When the complex formed by a Ga atom occupying a Zr lattice site and a Hf atom occupying a Zr lattice site (GaZr–HfZr) in m-zirconia (charge 0, spin 1/2, about C1 symmetry, nucleus: Zr with 7 O at 2.05 to 2.29 Å, 2.29 Å from the atom with the most spin) is calculated with HSE06 hybrid DFT (remark: a lower, rearranged state exists; the isotropic part lacks core polarization), the axial hyperfine parameter b of ⁹¹Zr (defined by A∥ = a + 2b) is 0.58 MHz.